DFT results

With DFT (r2SCAN), we obtain for Zn5S3Se2 (R3m, no. 160) (-2.25% [0001] uniaxial strain) a harmonic average of the effective mass of holes over crystal directions of 0.424 m0, an elastic strain energy of 4.075 meV per atom and a longitudinal stress in uniaxial tension (+) or compression (−) of -2.654 GPa.

Calculations on beryllium molybdenum nitride (Be3MoN3) (Cmcm, no. 63) with PET-OMat-S (machine-learned potential) yield a formation energy per atom of -0.68 eV atom⁻¹.

With DFT-PBEsol, we obtain for bismuth nickel gallium oxide (BiNi2GaO6) (R3, no. 146) a C13 of 116.0 GPa, a C33 of 183.2 GPa, a C44 of 59.28 GPa, a largest on-site spin moment of 1.203 μB, a Poisson's ratio νH in the Hill approximation of 0.334 and a longitudinal wave velocity of the polycrystalline aggregate of 5.616 km/s.

With GW (G₀W₀@PBEsol), we obtain for BaLaNS (Pca21, no. 29) a calculated band gap Eg of 1.80 eV.

With hybrid DFT (HSE06), we obtain for ReSn3S2Se6 (P3m1, no. 156) a calculated band gap Eg of 0.00 eV.

With AM05, we obtain for titanium ruthenium silicide (TiRuSi) (Pnma, no. 62) (uniaxial [010] strain of +2%, laterally clamped) (remark: doubtful: the average over energy may be far from the value at the Fermi level itself, and can even change the other way) an electronic DOS in a window of about ±0.4 eV centered on the Fermi energy of 0.572 states/eV per atom.

Calculations on NpCuPO (P4/nmm, no. 129) (+1.6% [001] uniaxial strain) with PET-OMat-S (machine-learned potential) yield an elastic strain energy of 1.347 meV per atom and a longitudinal stress in uniaxial tension (+) or compression (−) of 1.975 GPa.

With CAM-B3LYP, we obtain for BSe (Fmm2, no. 42) a calculated minimum direct band gap of 7.118 eV.

With PET-OMat-S (machine-learned potential), we obtain for the Nb-Mn-Ir compound Nb5MnIr4 (P4/mmm, no. 123) (remark: doubtful: the cell is unstable against strain in DFT) a C44 of 40.00 GPa, a Poisson's ratio νH in the Hill approximation of 0.386, a longitudinal wave velocity of the polycrystalline aggregate of 4.830 km/s, a vt (polycrystal) of 2.079 km/s and an elastic Debye temperature θD of 278.3 K.

Calculations on the Ta-Mo compound TaMo3 (Immm, no. 71) (uniaxial [001] strain of +2%, laterally clamped) with DFT (r2SCAN) yield a mean nearest-neighbor separation of 2.761 angstrom, a d_min(Ta–first shell) of 2.761 angstrom and a longest center-to-vertex distance in the Ta coordination polyhedron of 2.827 angstrom.

Calculations on Ti9Al3C2N (P-3m1, no. 164) (-3.6% biaxial strain parallel to (10-10)) with DFT (r2SCAN) yield a lattice constant c of 6.934 angstrom, a calculated density of 4.429 g cm⁻³, a mean nearest-neighbor separation of 2.198 angstrom, a d_min(N–first shell) of 2.014 angstrom, a longest center-to-vertex distance in the N coordination polyhedron of 2.086 angstrom and a perpendicular strain ε⊥ along the (10-10) normal of 3.287 %.

Calculations on Zr2Pt2Te3Se5 (Pm, no. 6) (+1.6% [010] uniaxial strain) with r2SCAN+rVV10 yield a volume of 25.8 Å³/atom.